Calculated properties

rVV10 gives a neutral vacancy on the Sn sublattice in La₂SnI₂ (space group P-3m1) (35-atom simulation cell, with respect to the elemental phases) (remark: doubtful) a defect formation energy of 2.68 eV.

DFT-LDA gives a neutral Zr vacancy in ZrCuGa (space group F-43m) (48-atom cell, from the pure elements) (remark: doubtful: it includes the strain energy of another functional's geometry) a defect formation energy of 4.96 eV.

r2SCAN meta-GGA predicts that a neutral Sn antisite on the Cd site in Na₂CdSnO₄ (space group P2/m) (32-atom simulation cell, with respect to the elemental phases) has a defect formation energy of 1.58 eV.

HSE06 hybrid DFT predicts that a neutral vacancy on the Cu sublattice (site 1 of 2) in La₄Cu₃S₄O₄ (space group Fmm2) (30-atom simulation cell, with respect to the elemental phases) (remark: doubtful: it includes the strain energy of another functional's geometry) has a defect formation energy of 1.61 eV.

AM05 predicts that a neutral Hf antisite on the Ir site in HfZrMoIr (space group F-43m) (32-atom simulation cell, with respect to the elemental phases) (remark: doubtful: it includes the strain energy of another functional's geometry) has a defect formation energy of 1.67 eV.

r2SCAN meta-GGA predicts that a neutral vacancy on the Pt sublattice (next to 4 Au, 4 Pt and 4 Zn) in Pt₃AuZn₂ (space group P4/mmm) (24-atom simulation cell, with respect to the elemental phases) has a defect formation energy of 0.80 eV.

rSCAN predicts that a neutral vacancy on the Mo sublattice in ordered TaW₀.₅Mo₀.₅ (space group F-43m) (32-atom simulation cell, with respect to the elemental phases) (remark: doubtful: it includes the strain energy of another functional's geometry) has a defect formation energy of 4.55 eV.

DFT (PBEsol) predicts that a neutral Ag antisite on the Te site (next to 1 Ag and 3 Pt) in Pt₃Ag₃Te₈ (space group R-3m) (28-atom simulation cell, with respect to the elemental phases) has a defect formation energy of 1.56 eV.

r²SCAN+D3(BJ)-ATM gives a neutral vacancy on the Mo sublattice (site 4 of 4) in TiMo₇ (space group P4/mmm) (titanium-rich, 32 atoms/cell) a defect formation energy of 3.62 eV.

optPBE-vdW predicts that a neutral vacancy on the Sb sublattice in inverse Heusler Mn₂CoSb (32-atom simulation cell, with respect to the elemental phases) (remark: doubtful: it includes the strain energy of another functional's geometry) has a defect formation energy of 1.80 eV.

r2SCAN meta-GGA gives a neutral vacancy on the Mo sublattice in ordered W₀.₆Mo₀.₄Ge₀.₂Si₁.₈ (space group Fmm2) (45-atom simulation cell, with respect to the elemental phases) a defect formation energy of 3.73 eV.

DFT (PBEsol) gives a neutral vacancy on the Ca sublattice in CaMg₂LaAg₄ (space group R-3m) (32-atom simulation cell, with respect to the elemental phases) a defect formation energy of 1.29 eV.

DFT (PBEsol) predicts that a neutral vacancy on the Pd sublattice (next to 10 Co and 2 Pd) in Co₅Pd₃ (space group I4/mmm) (palladium-rich, 32 atoms/cell) has a defect formation energy of 2.09 eV.

r2SCAN meta-GGA predicts that a neutral Zr antisite on the Ni site (7-fold site) in ZrNi₃Ge₂ (space group P6₃/mmc) (36-atom simulation cell, with respect to the elemental phases) has a defect formation energy of 1.40 eV.

optB88-vdW gives a neutral Zn antisite on the Pt site in SrMgPt₂Zn (space group I-4m2) (25-atom simulation cell, with respect to the elemental phases) (remark: doubtful: it includes the strain energy of another functional's geometry) a defect formation energy of 1.32 eV.

r2SCAN meta-GGA predicts that a neutral vacancy on the N sublattice (site 1 of 3) in In₂Al₂N₃P (space group Pm) (32-atom simulation cell, with respect to the elemental phases) has a defect formation energy of 1.36 eV.

TM predicts that a neutral vacancy on the Zn sublattice (site 5 of 5) in Cd₂Zn₅Te₇ (space group R3m) (42-atom simulation cell, with respect to the elemental phases) (remark: doubtful: it includes the strain energy of another functional's geometry) has a defect formation energy of 2.15 eV.

r2SCAN meta-GGA gives a neutral vacancy on the Hf sublattice (site 2 of 2) in ordered Hf₀.₈Zr₀.₂C (space group I4/mmm) (50-atom simulation cell, with respect to the elemental phases) a defect formation energy of 9.72 eV.

MACE-MPA-0 (machine-learned potential) gives a neutral vacancy on the Ni sublattice (site 2 of 3) in Y₂Ni₄Ga₃Si (space group P-4m2) (30-atom simulation cell, with respect to the elemental phases) a defect formation energy of 0.97 eV.

HSE06 hybrid DFT predicts that a neutral Sc-on-Al antisite in Sc3PtGa2Al3 (space group P-62m) (27-atom cell, from the pure elements) (remark: doubtful: it includes the strain energy of another functional's geometry) has a defect formation energy of 1.18 eV.

r2SCAN meta-GGA gives a neutral Rb vacancy in CsRbH2 (space group P4/mmm) (32-atom cell, from the pure elements) a defect formation energy of 2.54 eV.

DFT (PBEsol) gives a neutral P interstitial in Ga4P3Sb (space group P3m1) (32-atom cell, from the pure elements) (remark: doubtful) a defect formation energy of 1.91 eV.

SOGGA predicts that a neutral Zr antisite on the Sn site in Zr₆RuSn₂ (space group P-62m) (27-atom simulation cell, with respect to the elemental phases) (remark: doubtful: it includes the strain energy of another functional's geometry) has a defect formation energy of 1.94 eV.

r²SCAN+rVV10 gives a neutral vacancy on the O sublattice (site 1 of 2) in ScInO₃ (space group R3) (40-atom simulation cell, with respect to the elemental phases) a defect formation energy of 5.53 eV.